{"compound": "glassy In2O3", "system": "reaction In-O + H2O → In-OH + H-O of one molecule with one In-O bond, at one 2.07 Å bond picked for a low transition state and for a low product, with the attacked In bonded to 5 O, and the leaving O to 3 In at angles of 90° and 143° to the bond, with the molecule beside it, before it reacts", "method": "r2SCAN+rVV10", "remark": "a learned potential made the glass; other bonds change too", "atoms-in-molecules (AIM) charge on the In undergoing attack [e]": 1.87, "net Bader charge on the departing O [e]": -1.29, "Bader charge of the oxygen from the molecule [e]": -1.34, "transferred-H Bader charge [e]": 0.62}